With DFT (r2SCAN), we obtain for an O atom (bonded to 2 In, 1 Ga and 1 Zn at 1.91 to 2.20 Å) in amorphous InGaZnO4 quenched at 3 K/ps (defect-free quenched configuration #4) (remark: such values missed their lab check; a learned potential made the glass) an electric quadrupole coupling constant C_Q of the O-17 nucleus of 1.18 MHz and an electric-field-gradient (EFG) asymmetry η of 0.80.